Calculated properties

SiC2N4 (Pn-3m, No. 224), germanium dopant on a nitrogen site, sublattice concentration 1/16 by PET-OMat-S+D3(BJ) (machine-learned potential) => substitution energy E_sub 5.20 eV
AuAgSn4 (C2/m), Ga substituting for Sn, 1 in 16 by r²SCAN+rVV10 => substitution energy E_sub -0.03 eV
TiNi2Al5 (P2/m), Ga substituting for Al (site 3 of 4), 1 in 20 by PET-MAD-S 1.6 (machine-learned potential) => substitution energy E_sub 0.05 eV
In3GaN4 (P3m1, No. 156), carbon dopant on a nitrogen site (site 2 of 4), sublattice concentration 1/16 by DFT-r2SCAN => substitution energy E_sub 3.18 eV
Sc3P (Pnma, No. 62), hafnium dopant on a scandium site (3-fold site), sublattice concentration 1/24 by rev-vdW-DF2 (remark: doubtful: it includes the strain energy of another functional's geometry) => substitution energy E_sub 0.11 eV
half-Heusler LuPtSb (F-43m), Pb substituting for Sb, 1 in 8 by r²SCAN+SOC => substitution energy E_sub 0.91 eV
Sc2Cu3Ga (R-3m, No. 166), aluminum dopant on a gallium site, sublattice concentration 1/4 by SevenNet-l3i5 (machine-learned potential) => substitution energy E_sub -0.11 eV
K2PbSeTe (P-1), Au substituting for Pb, 1 in 6 by BEEF-vdW (remark: doubtful: it includes the strain energy of another functional's geometry) => substitution energy E_sub 0.94 eV
La4MnOSe6 (P63mc, No. 186), sulfur dopant on a selenium site (5-fold site), sublattice concentration 1/12 by DFT-HSE06 (remark: doubtful: it includes the strain energy of another functional's geometry) => substitution energy E_sub -0.14 eV
Ca5Sb3 (P63/mcm, No. 193), lead dopant on an antimony site, sublattice concentration 1/12 by DFT-HSE06 => substitution energy E_sub 1.16 eV
Ta4CN3 (P-6m2, No. 187), arsenic dopant on a nitrogen site (site 1 of 2), sublattice concentration 1/12 by MS-B86bl => substitution energy E_sub 4.38 eV
NbAu2 (P6/mmm, No. 191), palladium dopant on a niobium site, sublattice concentration 1/9 by DFT-HSE06 (remark: doubtful) => substitution energy E_sub 0.74 eV
delta-Pd2Al3 (P-3m1), Fe substituting for Al (11-fold site), 1 in 18 by DFT-HSE06 => substitution energy E_sub 1.68 eV
Zn7S4Te3 (R3m), Se substituting for Te (site 1 of 3), 1 in 9 by DFT-r2SCAN => substitution energy E_sub -0.84 eV
CrN (I4/mmm), Cd substituting for Cr, 1 in 16 by r²SCAN+rVV10 (remark: doubtful: it includes the strain energy of another functional's geometry) => substitution energy E_sub 4.42 eV
scandium(III) sulfide (Sc2S3) (R-3, No. 148), zirconium dopant on a scandium site (site 1 of 3), sublattice concentration 1/12 by SCAN (remark: doubtful: it includes the strain energy of another functional's geometry) => substitution energy E_sub 1.21 eV
BaMgBiF (P4/nmm, No. 129), sulfur dopant on a fluorine site, sublattice concentration 1/8 by r²SCAN+D3(BJ) => substitution energy E_sub 4.30 eV
ZrTe (P-6m2), S substituting for Te, 1 in 18 by DFT-HSE06 (remark: doubtful: it includes the strain energy of another functional's geometry) => substitution energy E_sub -0.75 eV
Rh3Te8 (R-3, No. 148), bromine dopant on a tellurium site (4-fold site), sublattice concentration 1/24 by AM05 (remark: doubtful: it includes the strain energy of another functional's geometry) => substitution energy E_sub 0.66 eV
Ti4NiC2 (Cmcm, No. 63), aluminum dopant on a nickel site, sublattice concentration 1/6 by DFT-r2SCAN => substitution energy E_sub 0.56 eV
LaCu7O12 (Im-3, No. 204), cadmium dopant on a copper site (6-fold site), sublattice concentration 1/14 by DFT-r2SCAN => substitution energy E_sub 0.00 eV
Ti2As (P31m), Hf substituting for Ti (11-fold site), 1 in 18 by PET-MAD-S 1.6 (machine-learned potential) => substitution energy E_sub -0.01 eV
zinc oxide (ZnO) (P3m1, No. 156), aluminum dopant on a zinc site (site 6 of 6), sublattice concentration 1/18 by DFT-r2SCAN => substitution energy E_sub -2.74 eV
RbCuO2 (C2/c), Cs substituting for Rb, 1 in 8 by SevenNet-l3i5 (machine-learned potential) => substitution energy E_sub 0.03 eV
HfZr3N2 (Amm2), S substituting for N (next to 1 Hf and 5 Zr), 1 in 8 by DFT-PBEsol => substitution energy E_sub 1.31 eV
Ba2ZnO3 (C2/c, No. 15), sodium dopant on a barium site (site 2 of 2), sublattice concentration 1/8 by rVV10 (remark: doubtful: it includes the strain energy of another functional's geometry) => substitution energy E_sub 3.90 eV
K4MgCdSn2 (P-6m2), Rb substituting for K (next to 4 K, 3 Mg and 4 Sn), 1 in 16 by r²SCAN+SOC (remark: doubtful: it includes the strain energy of another functional's geometry) => substitution energy E_sub 0.12 eV
Ti5Si4 (P41212, No. 92), antimony dopant on a silicon site (site 2 of 2), sublattice concentration 1/16 by DFT-PBEsol => substitution energy E_sub 0.95 eV
NiCu2In (P4/mmm), Sn substituting for In, 1 in 8 by DFT-r2SCAN => substitution energy E_sub 0.03 eV
chalcopyrite cadmium silicon arsenide, gold dopant on a cadmium site, sublattice concentration 1/10 by DFT-HSE06 (remark: doubtful: it includes the strain energy of another functional's geometry) => substitution energy E_sub 1.22 eV
wolframite-type scandium tantalate, hafnium dopant on a tantalum site, sublattice concentration 1/4 by DFT (LDA) (remark: doubtful: it includes the strain energy of another functional's geometry) => substitution energy E_sub 1.05 eV
TaSn4Se10 (P-3m1), Te substituting for Se (site 2 of 5), 1 in 30 by r²SCAN+D3(BJ) => substitution energy E_sub 0.65 eV